formula  symmetry  method  result
La12Fe2In3  I4/mmm  DFT (r2SCAN)  electric field gradient (EFG) Vzz at iron nuclei -3.81 ×10²¹ V/m²; Fe quadrupolar asymmetry parameter ηQ 0.00
Ca4Ag3Sn  Pmm2  DFT (r2SCAN)  electric field gradient (EFG) Vzz at tin nuclei 13.8 ×10²¹ V/m²; Sn quadrupolar asymmetry parameter ηQ 0.28
BaAgCuCl5  C2/c  r2SCAN+U+rVV10  electric field gradient (EFG) Vzz at silver nuclei -4.32 ×10²¹ V/m²; Ag quadrupolar asymmetry parameter ηQ 0.37; electric field gradient (EFG) Vzz at barium nuclei 8.08 ×10²¹ V/m²; Ba quadrupolar asymmetry parameter ηQ 0.12; magnitude of e²qQ/h at the Ba site 46.1 MHz; highest zero-field quadrupole resonance frequency of the Ba nuclei 23.1 MHz
Ca2Ir2In3Al  Cm  DFT (r2SCAN)  electric field gradient (EFG) Vzz at aluminum nuclei 3.12 ×10²¹ V/m²; Al quadrupolar asymmetry parameter ηQ 0.06; magnitude of e²qQ/h at the Al site 11.1 MHz; highest zero-field quadrupole resonance frequency of the Al nuclei 3.31 MHz
Cs2CeAu2Se4  C2/m  r2SCAN+rVV10  electric field gradient (EFG) Vzz at cesium nuclei -6.46 ×10²¹ V/m²; Cs quadrupolar asymmetry parameter ηQ 0.08; magnitude of e²qQ/h at the Cs site 0.536 MHz; highest zero-field quadrupole resonance frequency of the Cs nuclei 0.115 MHz
BaEu2PdO5  P4/mbm  DFT (r2SCAN)  electric field gradient (EFG) Vzz at barium nuclei -5.81 ×10²¹ V/m²; Ba quadrupolar asymmetry parameter ηQ 0.24; magnitude of e²qQ/h at the Ba site 33.2 MHz; highest zero-field quadrupole resonance frequency of the Ba nuclei 16.8 MHz
CdGeBi2  I-42d  r2SCAN+rVV10  electric field gradient (EFG) Vzz at cadmium nuclei 3.13 ×10²¹ V/m²; Cd quadrupolar asymmetry parameter ηQ 0.00; electric field gradient (EFG) Vzz at germanium nuclei 0.95 ×10²¹ V/m²; Ge quadrupolar asymmetry parameter ηQ 0.00; magnitude of e²qQ/h at the Ge site 4.49 MHz; highest zero-field quadrupole resonance frequency of the Ge nuclei 0.748 MHz
C9H4OF4  P1  r2SCAN+rVV10  electric field gradient (EFG) Vzz at oxygen nuclei -18.7 ×10²¹ V/m²; O quadrupolar asymmetry parameter ηQ 0.98; magnitude of e²qQ/h at the O site 11.5 MHz; highest zero-field quadrupole resonance frequency of the O nuclei 3.06 MHz
YAg6F12  R-3  DFT (r2SCAN)  electric field gradient (EFG) Vzz at silver nuclei 6.64 ×10²¹ V/m²; Ag quadrupolar asymmetry parameter ηQ 0.51; electric field gradient (EFG) Vzz at yttrium nuclei 4.04 ×10²¹ V/m²; Y quadrupolar asymmetry parameter ηQ 0.00
Mg3RhGa3  C2/m  DFT (r2SCAN)  electric field gradient (EFG) Vzz at rhodium nuclei -5.74 ×10²¹ V/m²; Rh quadrupolar asymmetry parameter ηQ 0.49
ZrRhGa  Pnma  DFT (r2SCAN)  electric field gradient (EFG) Vzz at zirconium nuclei -4.41 ×10²¹ V/m²; Zr quadrupolar asymmetry parameter ηQ 0.47; magnitude of e²qQ/h at the Zr site 18.8 MHz; highest zero-field quadrupole resonance frequency of the Zr nuclei 5.41 MHz; electric field gradient (EFG) Vzz at rhodium nuclei -5.25 ×10²¹ V/m²; Rh quadrupolar asymmetry parameter ηQ 0.88
Y8As3PSe3  R-3m  r2SCAN+rVV10  electric field gradient (EFG) Vzz at arsenic nuclei -1.83 ×10²¹ V/m²; As quadrupolar asymmetry parameter ηQ 0.88; magnitude of e²qQ/h at the As site 13.7 MHz; highest zero-field quadrupole resonance frequency of the As nuclei 7.71 MHz; electric field gradient (EFG) Vzz at phosphorus nuclei -0.38 ×10²¹ V/m²; P quadrupolar asymmetry parameter ηQ 0.00
BaIn2As  P4mm  r2SCAN+rVV10  electric field gradient (EFG) Vzz at barium nuclei 1.80 ×10²¹ V/m²; Ba quadrupolar asymmetry parameter ηQ 0.00; magnitude of e²qQ/h at the Ba site 10.3 MHz; highest zero-field quadrupole resonance frequency of the Ba nuclei 5.15 MHz; electric field gradient (EFG) Vzz at indium nuclei 5.52 ×10²¹ V/m²; In quadrupolar asymmetry parameter ηQ 0.47
Cs2SeBr6  Fm-3m  r2SCAN+rVV10  electric field gradient (EFG) Vzz at cesium nuclei 0.00 ×10²¹ V/m²; electric field gradient (EFG) Vzz at selenium nuclei 0.00 ×10²¹ V/m²; electric field gradient (EFG) Vzz at bromine nuclei 47.9 ×10²¹ V/m²; Br quadrupolar asymmetry parameter ηQ 0.00; magnitude of e²qQ/h at the Br site 357 MHz; highest zero-field quadrupole resonance frequency of the Br nuclei 179 MHz
PuSi  Pnma  DFT (r2SCAN)  electric field gradient (EFG) Vzz at silicon nuclei -3.01 ×10²¹ V/m²; Si quadrupolar asymmetry parameter ηQ 0.69
PtAgBi6  R-3  r2SCAN+rVV10  electric field gradient (EFG) Vzz at silver nuclei 5.81 ×10²¹ V/m²; Ag quadrupolar asymmetry parameter ηQ 0.00; electric field gradient (EFG) Vzz at bismuth nuclei -17.7 ×10²¹ V/m²; Bi quadrupolar asymmetry parameter ηQ 0.74; magnitude of e²qQ/h at the Bi site 181 MHz; highest zero-field quadrupole resonance frequency of the Bi nuclei 28.8 MHz
Nb6SnBi  Pm-3  DFT (r2SCAN)  electric field gradient (EFG) Vzz at niobium nuclei -3.97 ×10²¹ V/m²; Nb quadrupolar asymmetry parameter ηQ 0.19; magnitude of e²qQ/h at the Nb site 30.7 MHz; highest zero-field quadrupole resonance frequency of the Nb nuclei 5.10 MHz; electric field gradient (EFG) Vzz at tin nuclei 0.00 ×10²¹ V/m²; electric field gradient (EFG) Vzz at bismuth nuclei 0.00 ×10²¹ V/m²
LaAgAl3  I4mm  DFT (r2SCAN)  electric field gradient (EFG) Vzz at lanthanum nuclei 5.92 ×10²¹ V/m²; La quadrupolar asymmetry parameter ηQ 0.00; magnitude of e²qQ/h at the La site 29.5 MHz; highest zero-field quadrupole resonance frequency of the La nuclei 6.32 MHz; electric field gradient (EFG) Vzz at silver nuclei -1.08 ×10²¹ V/m²; Ag quadrupolar asymmetry parameter ηQ 0.00
Rb3AgI2  I4/mmm  r2SCAN+rVV10  electric field gradient (EFG) Vzz at silver nuclei 0.24 ×10²¹ V/m²; Ag quadrupolar asymmetry parameter ηQ 0.00; electric field gradient (EFG) Vzz at iodine nuclei 0.43 ×10²¹ V/m²; I quadrupolar asymmetry parameter ηQ 0.00; magnitude of e²qQ/h at the I site 7.23 MHz; highest zero-field quadrupole resonance frequency of the I nuclei 2.17 MHz
VCo2Ga3  P4/mmm  DFT (r2SCAN)  electric field gradient (EFG) Vzz at vanadium nuclei -0.92 ×10²¹ V/m²; V quadrupolar asymmetry parameter ηQ 0.00; magnitude of e²qQ/h at the V site 1.16 MHz; highest zero-field quadrupole resonance frequency of the V nuclei 0.249 MHz; electric field gradient (EFG) Vzz at cobalt nuclei 3.23 ×10²¹ V/m²; Co quadrupolar asymmetry parameter ηQ 0.00
ZnIn2Se2S2  C2  r2SCAN+rVV10  electric field gradient (EFG) Vzz at zinc nuclei 1.08 ×10²¹ V/m²; Zn quadrupolar asymmetry parameter ηQ 0.53; magnitude of e²qQ/h at the Zn site 3.19 MHz; highest zero-field quadrupole resonance frequency of the Zn nuclei 0.914 MHz; electric field gradient (EFG) Vzz at selenium nuclei -17.3 ×10²¹ V/m²; Se quadrupolar asymmetry parameter ηQ 0.40
KVCl4  I41/amd  r2SCAN+U+rVV10  electric field gradient (EFG) Vzz at potassium nuclei -0.24 ×10²¹ V/m²; K quadrupolar asymmetry parameter ηQ 0.00; magnitude of e²qQ/h at the K site 0.348 MHz; highest zero-field quadrupole resonance frequency of the K nuclei 0.174 MHz; electric field gradient (EFG) Vzz at vanadium nuclei -1.37 ×10²¹ V/m²; V quadrupolar asymmetry parameter ηQ 0.00
K8Bi2Te  Immm  r2SCAN+rVV10  electric field gradient (EFG) Vzz at bismuth nuclei -12.9 ×10²¹ V/m²; Bi quadrupolar asymmetry parameter ηQ 0.11; magnitude of e²qQ/h at the Bi site 132 MHz; highest zero-field quadrupole resonance frequency of the Bi nuclei 22.0 MHz; electric field gradient (EFG) Vzz at tellurium nuclei 9.48 ×10²¹ V/m²; Te quadrupolar asymmetry parameter ηQ 0.32
TaCo2Rh  P4/mmm  DFT (r2SCAN)  electric field gradient (EFG) Vzz at tantalum nuclei 2.18 ×10²¹ V/m²; Ta quadrupolar asymmetry parameter ηQ 0.00; magnitude of e²qQ/h at the Ta site 167 MHz; highest zero-field quadrupole resonance frequency of the Ta nuclei 35.9 MHz; electric field gradient (EFG) Vzz at cobalt nuclei 4.42 ×10²¹ V/m²; Co quadrupolar asymmetry parameter ηQ 0.39